Computed values

HSE06 gives the Ta_{Pb} defect in B1 lead(II) telluride (1/16 substitution) (remark: doubtful: it includes the strain energy of another functional's geometry) a substitution energy of 2.69 eV. HSE06 gives the Ta_{Nb} defect in A15 Nb₃Si (1/24 substitution) (remark: doubtful: the cell isn't fully relaxed) a substitution energy of 0.13 eV. r2SCAN predicts that Au substituting for Cu in chalcopyrite CuInSe2 [I-42d] (1 in 8) has a substitution energy of 0.78 eV. r2SCAN gives the Pb_{Si} defect (site 1 of 8) in GeSi₈C [No. 160] (1/32 substitution) a substitution energy of 1.90 eV.